First-principles data

When an intermediate along the protonolysis pathway RhClF₅(g) + HCl(g) → RhCl₂F₄(g) + HF(g) (quartet, whose only reacting bonds are the old Rh-F and the new H-F, off the path) is calculated with ωB97X-D3(BJ), the Rh–F distance (bond broken in the reaction) is 2.19 Å, the MBO of the Rh–F bond that breaks in the reaction is 0.29, the H–Cl distance (bond broken in the reaction) is 1.95 Å, the MBO of the H–Cl bond that breaks in the reaction is 0.20, the Rh–Cl distance (bond formed in the reaction) is 3.68 Å and the Mayer bond order for the rhodium–chlorine bond established in the course of the reaction is 0.00.
We ran ωB97X-D3(BJ) on the Rh(NH₂)F₅···NH₃ precursor complex on the gas-phase protolysis pathway to Rh(NH₂)₂F₄ + HF (spin multiplicity 2) (remark: spin-contaminated) and found that its Rh–F distance (bond broken in the reaction) is 1.91 Å, its MBO of the Rh–F bond that breaks in the reaction is 0.66, its H–N distance (bond broken in the reaction) is 1.02 Å, its MBO of the H–N bond that breaks in the reaction is 0.93, its Rh–N distance (bond formed in the reaction) is 3.10 Å and its Mayer bond order for the rhodium–nitrogen bond established in the course of the reaction is 0.03.